First-principles data

DFT (PBEsol) predicts that TaTiC (P3m1) has a bulk resistivity × MFP, basal plane of 8.061 10⁻¹⁶ Ω m² and an out-of-plane (c-axis) ρλ product of 8.056 10⁻¹⁶ Ω m².